## Mg3ZnSi2O8 (R-3m)
rigid-ion Morse (force field) results
incompressibility: 186 GPa

## Sn2Ge5C (P3m1)
GFN1-xTB (tight binding) results
mean atomic volume: 22.4 Å^3/atom

## In6P5As (Pm), biaxially strained by +3% in the (001) plane, cell otherwise fixed
HSE06 hybrid DFT results
remark: doubtful: the step to a band edge, which was taken from another method's bands, may not hold here
calculated band gap: 0.79 eV

## NbCo2Ti (P4/mmm)
GGA-PBEsol results
remark: not the ground state
calculated band gap: 0.00 eV